Calculated properties

a free-standing (111) film of 5 cation layers cut from non-polar orthorhombic (Pbcn) ZrO2, indexed on a 5.0 × 5.6 × 5.2 Å cell, with 2 × (O replaced by NH) on each face per 48 Å² cell by one-shot HSE06 on r²SCAN+rVV10 orbitals and geometries (remark: not checked against measurements; the Pbcn crystal isn't quite a minimum; it may have no barrier to the lower form; sensitive to the arrangement of H; only metastable; the k-mesh can miss a band edge) -> electron affinity from the bulk CBM, averaged over both surfaces 1.62 eV
slab model of the monoclinic HfO$_{2}$ (111) surface (P21/c, free-standing, 2 cation layers), 49 Å² surface cell, 4 H$_{2}$O added to each of the top and bottom faces by HSE06 on r²SCAN+rVV10 geometries (remark: not checked against measurements; sensitive to the arrangement of H; the k-mesh can miss a band edge) -> electron affinity from the bulk CBM, averaged over both surfaces 1.46 eV
isolated slab with 5 metal-atom layers built from bulk ferroelectric Pca21 Hf$_{0.5}$Zr$_{0.5}$O$_{2}$ in the (111) orientation, polar axis along c, alternating Hf and Zr planes, 1 HCl adsorbed per 45 Å² surface cell on each side by r²SCAN+rVV10 (remark: not checked against measurements; sensitive to the arrangement of H; the k-mesh can miss a band edge) -> electron affinity (EA) based on the bulk conduction band edge, on the face with positive polarisation charge 2.88 eV, E$_{ea}$ relative to the bulk conduction-band edge (negatively polarised face) 4.48 eV
a free-standing (100) film of 3 cation layers cut from brookite (Pbca) TiO2, indexed on a 9.2 × 5.4 × 5.1 Å cell, bare by one-shot HSE06 on r²SCAN+rVV10 orbitals and geometries (remark: not checked against measurements; one-shot gaps come out too wide in this compound; the k-mesh can miss a band edge) -> electron affinity of the surface with the higher vacuum level 4.34 eV, E$_{EA}$ on the low-vacuum-level side of the slab 4.16 eV, theoretical band gap (counting any surface states) 4.73 eV